Computed values

Within PBEsol ΔSCF on r²SCAN+rVV10 geometries, a Br atom (bonded to Ti; one of 4 alike) of intact adsorbed TiBr4 on α-cristobalite SiO2(101) with 4.9 single silanols per nm² (coverage 0.61 per nm²) (remark: its lab check passed, but had no case like this) is found to have a Br 3d5/2 core-level binding energy (CLBE, from the surface's pre-adsorption vacuum level, aligned to one measured peak) of 74.91 eV.

A C atom (in C5H5N; bonded to H, C and N) of reacted pyridine (inserted into a surface Si-Si bond) on fluorine-passivated Si(100)-2×1 surface with a single F on every dimer atom (adsorbate coverage of 0.85 per nm²) was studied in PBEsol ΔSCF on r²SCAN+rVV10 geometries (remark: other products may be lower), where its C 1s core-level binding energy (CLBE, from the surface's pre-adsorption vacuum level, aligned to one measured peak) equals 290.95 eV.

Within PBEsol + Boltzmann transport with a constant mean free path, RuAl2 in I4/mmm (r2SCAN structure) (remark: the same calculation in r2SCAN missed its lab check; its Fermi surface is small, so slight doping could change this greatly; it has a gap, or nearly one, in some functional, so may be no metal) is found to have a Hall carrier concentration n_H at 295 K (from the magnitude of the mean R_H) of 0.203 ×10²² cm⁻³ and a μ_Hall/ℓ (T = 295 K, MFP ℓ in nm) of 1.93 cm²/Vs.

Within ωB97M-V//r²SCAN+rVV10 with a CCSD(T) cluster correction, the reaction CH3* → CH2* + H* (decomposition of an adsorbed fragment; the group's H moves to a surface Si atom that is two bonds from its site) at two neighbouring atoms of a step's edge (Si-CH3 and bare Si) on otherwise H-covered 4H-SiC(000-1) with bilayer steps (2.62 nm² cell) (remark: not checked against measurements) is found to have an energy change of the reaction of 0.43 eV.

the SnH3⁺ + NH2⁻ channel in the electron-impact ion-pair dissociation of gas-phase SnH3(NH2) was studied in CCSD(T)//ωB97X-D3(BJ) (remark: not checked against measurements), where its thermochemical threshold at 0 K equals 10.05 eV.

Within DFT-PBEsol, a superlattice of alternating rutile TiO2 and SiO2 layers in the (101) orientation (1 and 1 cation planes in turn, stress-free, space group P21, the ideal rutile cell's axes, single domain at 0 K and fixed strain) (remark: the same calculation in r2SCAN+rVV10 missed its lab check; the cell is polar, so this may be a frozen ferroelectric's response; undoped rutile TiO2 comes out much too soft) is found to have a mean static dielectric constant ε_0 of 49.2, a total (electronic + ionic) out-of-plane dielectric constant of 32.8, a static k-value in the a direction of 61.2, a static dielectric constant along b of 56.8 and a c-axis static κ of 29.7.

the transition state in the aqueous cleavage of the Al-O bond of AlF2(H2O)-OAl(OH)2(H2O) (a cluster model of Al2O3) by water (3 further explicit waters, in pure water, hydrolysis; at this point: Al-O breaks) was studied in ωB97M-V/SMD//B3LYP-D4, where its Al-O Wiberg bond order (bond to the leaving group) equals 0.10, its IAO partial charge of the central Al equals 1.56 e and its charge of the departing O atom in the intrinsic atomic orbital basis equals -0.90 e.

Within HSE06 + Boltzmann transport with a constant mean free path, W2B in I4/mcm (DFT-r2SCAN optimised crystal structure) (remark: not checked against measurements; the lattice has imaginary phonons at 295 K in one or more functionals) is found to have a relative resistivity change in a transverse magnetic field (orbital effect, averaged over three axes, B times mean free path of 100 T nm) of 1.6 %, a relative resistivity change in a transverse magnetic field (orbital effect, averaged over three axes, B times mean free path of 1000 T nm) of 38 %, an orbital LMR at B × MFP = 100 T nm (mean of three axes) of 0.50 % and an orbital LMR at B × MFP = 1000 T nm (mean of three axes) of 12 %.